Calculated properties

We ran WC on F₆NbSr (No. 225) (-3.6% uniaxial strain along [110]) and found that its average DOS within approximately ±0.2 eV of the Fermi level is 1.774 states/eV per atom.
When Hf₃Ir₂Nb₃ (No. 25) is calculated with r²SCAN, the average DOS within approximately ±0.2 eV of the Fermi level is 0.816 states/eV per atom, the Hill-averaged shear modulus GH is 71.81 GPa, the Hill Young's modulus EH is 191.7 GPa, the Voigt-Reuss-Hill Poisson ratio ν_VRH is 0.335, the isotropic aggregate VP is 4.577 km s⁻¹ and the polycrystalline transverse sound velocity is 2.280 km s⁻¹.
We ran GGA-PBEsol on As₃GeZn₂ (No. 8) (on the lattice of Zn2SnAs3) (remark: doubtful: it relaxed to a cell whose proportions differ from the given one's by over 8%) and found that its average DOS within approximately ±0.2 eV of the Fermi level is 0.452 states/eV per atom.
We ran LDA on MnTe₄Ti (No. 12) (at 8 GPa) and found that its average DOS within approximately ±0.2 eV of the Fermi level is 0.655 states/eV per atom, its spin polarization ratio near the Fermi energy is -8.55 % and its largest local magnetic moment (spin contribution) is 2.582 μ_B.
We ran MN12-L on Au₃Cu₃Pd₂ (No. 10) and found that its average DOS within approximately ±0.2 eV of the Fermi level is 0.405 states/eV per atom.
When Hg₃Se₂Sn₂Te₃ (No. 44) is calculated with MVS, the average DOS within approximately ±0.2 eV of the Fermi level is 0.204 states/eV per atom.
When ScHfAs (P4/nmm) (on the lattice of ScHfSb) is calculated with GGA-PBEsol, the average DOS within approximately ±0.2 eV of the Fermi level is 0.896 states/eV per atom, the Hill-averaged shear modulus GH is 39.06 GPa, the Hill Young's modulus EH is 95.63 GPa, the elastic constant C11 is 92.42 GPa, the elastic constant C12 is 46.89 GPa and the elastic constant C13 is 30.61 GPa.
When B₂Hf₃N (No. 164) (+2.4% uniaxial strain along [0001], other dimensions held) is calculated with rev-vdW-DF2, the average DOS within approximately ±0.2 eV of the Fermi level is 0.338 states/eV per atom.
When W5As4 (I4/m) (on the lattice of W5P4) is calculated with r²SCAN, the average DOS within approximately ±0.2 eV of the Fermi level is 0.331 states/eV per atom.
We ran r²SCAN on Co4ZnGa3 (P4/mmm) and found that its average DOS within approximately ±0.2 eV of the Fermi level is 0.324 states/eV per atom, its Hill-averaged shear modulus GH is 102.9 GPa, its Hill Young's modulus EH is 262.9 GPa, its elastic constant C11 is 292.5 GPa, its elastic constant C12 is 152.8 GPa and its elastic constant C13 is 148.7 GPa.
When ZrNb3CrN5 (Imm2) is calculated with PBEsol+SOC, the average DOS within approximately ±0.2 eV of the Fermi level is 0.425 states/eV per atom, the largest local magnetic moment (spin contribution) is 2.065 μ_B and the largest absolute orbital contribution to an atom's magnetic moment is 0.019 μ_B.
We ran GGA-PBEsol on Cu5Ir (Amm2) (remark: doubtful) and found that its average DOS within approximately ±0.2 eV of the Fermi level is 0.564 states/eV per atom.
When ordered ScTe₀.₇₅Se₀.₂₅ (No. 65) is calculated with GGA-PBEsol, the average DOS within approximately ±0.2 eV of the Fermi level is 0.607 states/eV per atom.
We ran vdW-DF on L12 Cu₃Pd (No. 221) (+1% uniaxial strain along [001]) and found that its average DOS within approximately ±0.2 eV of the Fermi level is 0.353 states/eV per atom and its average Fermi velocity is 7.491 10⁵ m/s.
When Ir₅Ti (No. 216) is calculated with r²SCAN, the average DOS within approximately ±0.2 eV of the Fermi level is 1.344 states/eV per atom.
When Zr2AlO (P63/mmc) (on the lattice of Ti2AlO) is calculated with HISS, the average DOS within approximately ±0.2 eV of the Fermi level is 0.310 states/eV per atom.
We ran vdW-DF-cx on CdCu₇ (No. 225) (+1.5% uniaxial strain along [001]) and found that its average DOS within approximately ±0.2 eV of the Fermi level is 0.313 states/eV per atom.
We ran LDA on S₆SnTaTi (No. 146) (+1.6% biaxial strain in the (0001) plane) and found that its average DOS within approximately ±0.2 eV of the Fermi level is 0.208 states/eV per atom.
We ran r²SCAN on AuY₄Zn (No. 123) (+2.4% biaxial strain in the (001) plane) and found that its average DOS within approximately ±0.2 eV of the Fermi level is 1.337 states/eV per atom, its total energy per atom referenced to zero strain is 9.073 meV/atom and its mean biaxial stress (tension positive) is 2.061 GPa.
When Ag₅Mg₃ (No. 12) is calculated with GGA-PBEsol, the average DOS within approximately ±0.2 eV of the Fermi level is 0.285 states/eV per atom.
When Al₄Fe₅Mn (No. 123) is calculated with r²SCAN, the average DOS within approximately ±0.2 eV of the Fermi level is 0.911 states/eV per atom, the spin polarization ratio near the Fermi energy is -53.39 % and the largest local magnetic moment (spin contribution) is 2.871 μ_B.
We ran GGA-PBEsol on Ba4Pt (Pm-3m) and found that its average DOS within approximately ±0.2 eV of the Fermi level is 0.760 states/eV per atom.
When B19 PdTi (No. 51) (+1% uniaxial strain along [001], other dimensions held) is calculated with SOGGA, the average DOS within approximately ±0.2 eV of the Fermi level is 1.156 states/eV per atom, the average Fermi velocity is 2.993 10⁵ m/s, the total energy per atom referenced to zero strain is 0.936 meV/atom and the σ_uniaxial (tensile > 0) is 2.652 GPa.
We ran PBEsol+SOC on Fe₅Ta₄Ti (No. 123) (-2.4% biaxial strain in the (001) plane) and found that its average DOS within approximately ±0.2 eV of the Fermi level is 0.819 states/eV per atom, its largest local magnetic moment (spin contribution) is 1.018 μ_B and its largest absolute orbital contribution to an atom's magnetic moment is 0.039 μ_B.